Simulation summary

monoclinic IGZO (P2/m, No. 10), complex of Al substituting for Ga and an O self-interstitial (Al_Ga–O_i), Ga and Zn ordered in rows, charge -2, C1 symmetry, local vibrational mode: the 3rd highest of 3 found about its light atoms
functional: RPBE at r2SCAN's lattice
remark: its lab check passed, but had no case like this; the structure may be metastable in r2SCAN; may lie within the host's longitudinal optical band
harmonic vibrational wavenumber: 698 cm⁻¹